Calculated properties

tetragonal Rh2MnAl (space group #123) by HISS => lowest optical phonon frequency at Γ (imaginary shown as negative) 142.3 1/cm
In2N (space group P63mc) by DFT-HSE06 => theoretical Eg 0.00 eV
Sc6O (space group P-31m), at 2 GPa by DFT-r2SCAN => ΔV/V0 -2.649 %
orthorhombic iodine trifluoride (space group #36), at 4 GPa by HSE06+D3(BJ) (remark: without LO-TO splitting) => maximum zone-center phonon frequency (no LO-TO splitting) 639 1/cm
monoclinic Zn4SeS2Te (space group #8) by r2SCAN+SOC (remark: doubtful: it includes the strain energy of another functional's geometry) => ΔE_mix vs. Cm Zn4S3Te and Cm Zn4Se3Te 8.286 meV per atom
monoclinic VPtSSe3 (space group #6) by DFT-r2SCAN => magnetization M 0.17 μB/atom
Ga5P2As3 (space group Imm2) by GFN1-xTB (tight binding) => lowest optical phonon frequency at Γ (imaginary shown as negative) 57.02 1/cm
GeSi5 (space group P3m1) by DFT-PBEsol => lowest optical phonon frequency at Γ (imaginary shown as negative) 82.11 1/cm, lattice thermal conductivity (κxx + κyy + κzz)/3 at 300 K 59.22 W/(m·K), κph(300 K) perpendicular to the c axis 66.15 W/(m·K), κL along the c axis at 300 K 45.36 W/(m·K), average lattice thermal conductivity of the isotopically pure crystal at 300 K 65.78 W/(m·K)